Computed values

* Cs4RbZn3F12 [Im-3m]: DFT-r2SCAN E_f -2.69 eV atom⁻¹